When Cs2GeCl5Br (space group I4mm) is calculated with PBEsol, the electron band mass is 0.56 mₑ.
We ran HSE06 on Ag2MgSiS4 (space group I-4) and found that its electron band mass is 0.25 mₑ.